Simulation summary

formula & space group & method & result \\
\hline
thortveitite-type lutetium disilicate & - & a calculation of effective masses (r2SCAN on HSE06's structure, without spin-orbit coupling) & average effective mass of holes 3.75 m_0; conduction-band density of states effective mass 0.49 m_0; minimum directional electron effective mass 0.47 m_0; maximum directional electron effective mass 0.51 m_0; CB to CB+1 separation ΔE at the CBM k-point 1.62 eV; hole density-of-states effective mass 4.69 m_0 \\
tetragonal Na$_{2}$ZnSnS$_{4}$ & - & r2SCAN, averaged at 300 K & average effective mass of holes 0.96 m_0 \\
hexagonal CuScTe$_{2}$ & P6$_{3}$mc, No. 186 & PBE, averaged at 300 K & average effective mass of holes 0.39 m_0 \\
monoclinic HfSeS$_{2}$ & Pm, No. 6 & r2SCAN+D4, averaged at 300 K & average effective mass of holes 0.82 m_0 \\
monoclinic AgHgGaSe$_{3}$ & C2, No. 5 & r2SCAN+rVV10, averaged at 300 K & average effective mass of holes 1.10 m_0 \\
triclinic CdZnV$_{4}$O$_{12}$ & P$\bar{1}$, No. 2 & r2SCAN, averaged at 300 K & average effective mass of holes 1.41 m_0 \\
cubic Rb$_{2}$AgAsCl$_{6}$ & Fm$\bar{3}$m, No. 225 & r2SCAN+rVV10, averaged at 300 K & average effective mass of holes 0.39 m_0 \\
PNCl2 & Cmc21 & r2SCAN+rVV10, averaged at 300 K & average effective mass of holes 3.05 m_0 \\